DFT results

formula  symmetry  theory  remark  result  expt.
NaNbO₃  Cmcm, #63  r²SCAN  -  shear modulus of elasticity 60 GPa; Young's modulus E 151 GPa  -
rock-salt BaTe  Fm-3m  r²SCAN  -  density 4.99 g/cm^3; atomization energy per atom 4.27 eV/atom  density 5.13 g/cm³ (298 K), cohesive energy 707 kJ/mol (heats of formation)
PrH3  Imm2  r²SCAN  -  cell volume per atom 11 A^3/atom  -
Cs₂KMoOF₅  I4mm, #107  r²SCAN  -  density 4.40 g/cm^3; decomposition energy ΔEd (compound minus competing phases) 40 meV/atom; atomization energy per atom 4.33 eV/atom  -
PtZrIrS5  Pm  r²SCAN+rVV10  -  E_f -0.9 eV/atom  -
YSbO₄  P2/c, #13  r²SCAN  -  density 6.02 g/cm^3; decomposition energy ΔEd (compound minus competing phases) 26 meV/atom; atomization energy per atom 5.61 eV/atom  -
Mg₂ZrO₃  I-4m2, #119  r²SCAN  the magnetic order is undecided  magnetization M 0.1 μ_B/atom  -
Mg₃BiAs₂P  P3m1, #156  r²SCAN+rVV10  -  E_f -0.5 eV/atom  -
Ga₂SiS₅  Cmc2₁, #36  r²SCAN+rVV10  -  cell volume per atom 21 A^3/atom  -
ordered Cs₀.₅Li₀.₅Cl  P3₁21, #152  PBE0  -  calculated band gap 7.2 eV  -
Mn₂Fe₅GaN₈  Cmm2, #35  r²SCAN  -  density 5.37 g/cm^3; decomposition energy ΔEd (compound minus competing phases) 60 meV/atom; atomization energy per atom 4.70 eV/atom; DOS at the Fermi level 0.14 per eV per atom  -
NaZnAl₂N₃  P6₃/mmc, #194  r²SCAN  -  E_f -0.7 eV/atom  -
BaPbCr₂O₅  P4/mmm, #123  r²SCAN+U  -  magnetization M 0.0 μ_B/atom  -
KNbMoO₆  Cc, #9  HSE06 with spin-orbit coupling  -  calculated band gap 4.1 eV  -
Mg3Mn2O5  R-3m  r²SCAN+U  -  density 4.38 g/cm^3; decomposition energy ΔEd (compound minus competing phases) 17 meV/atom  -
(011) PON surface  I2₁2₁2₁, #24  r²SCAN  may be polar  E_surf 2.0 J/m^2  -
BaHgGe2O6  P-31m  r²SCAN  -  density 6.56 g/cm^3; decomposition energy ΔEd (compound minus competing phases) 225 meV/atom; atomization energy per atom 4.40 eV/atom  -
Fe₂PdSb₆  Pnnm, #58  r²SCAN+rVV10  -  largest atomic magnetic moment 1.39 Bohr magnetons; saturation magnetic polarisation Js 0.00 T; magnitude of the spin polarisation of the Fermi-level density of states 0.00 %; ferromagnetic stabilization energy relative to the lowest competing magnetic order -31 meV per magnetic atom  -
(111) Fe₃Ni₂₄Ge₅ surface  Pm-3m, #221  r²SCAN  -  E_surf 1.9 J/m^2  -
Co₃Ni₂Rh₆Be₂Al₃  P4/mmm, #123  PBEsol  the magnetic order is undecided  largest atomic magnetic moment 1.81 Bohr magnetons; saturation magnetic polarisation Js 0.43 T; magnitude of the spin polarisation of the Fermi-level density of states 46 %; ferromagnetic stabilization energy relative to the lowest competing magnetic order 1 meV per magnetic atom  -
(2-1-11) Be₁₅Al₄O₂₁ surface  P31m, #157  r²SCAN  may be polar  E_surf 1.9 J/m^2  -
NiSc₂O₅  Cmcm, #63  r²SCAN+U  -  E_f -2.6 eV/atom  -
Fe2Ti2O7  C2/c  r²SCAN+U  -  cell volume per atom 10 A^3/atom  -
Y₂PtGe  P2₁/m, #11  the RPA on formation and cohesion (on r²SCAN's orbitals)  -  compound formation energy from RPA total energies -1.17 eV/atom; cohesive energy in the random-phase approximation 5.67 eV/atom  -
Sr₂Zr₂N₂S₃  C2/m, #12  HSE06  -  calculated band gap 2.8 eV  -
CaScVO₄  Pnma, #62  r²SCAN  -  shear modulus of elasticity 96 GPa; Young's modulus E 242 GPa  -
K₄(CN)₂S  Pbam, #55  r²SCAN  -  magnetization M 0.0 μ_B/atom  -
Li₉Ca₂AlNF₁₃  I4mm, #107  r²SCAN  -  bulk modulus 88 GPa  -
Mn₃GeP₄  Cm, #8  r²SCAN  -  largest atomic magnetic moment 3.67 Bohr magnetons; saturation magnetic polarisation Js 0.00 T; magnitude of the spin polarisation of the Fermi-level density of states 0.00 %; ferromagnetic stabilization energy relative to the lowest competing magnetic order -13 meV per magnetic atom  -
Ta₆Mo₁₂Ga₅AlB₂₄  P-62m, #189  r²SCAN  -  bulk modulus 246 GPa  -
LaCe2YO6  P3m1  HSE06  -  calculated smallest direct gap 2.87 eV; calculated SOC-corrected band gap 2.79 eV  -
La₅YGe₄  Cc, #9  r²SCAN  -  cell volume per atom 30 A^3/atom  -